Computed values

According to EAM (force field), tetragonal Fe2Co3Cu3 in #99 (+1.2% biaxial strain in the (001) plane) has a volume of 11.7 Å³/atom.

According to r2SCAN, hexagonal CoAg in #187 has a computed band gap of 0.00 eV.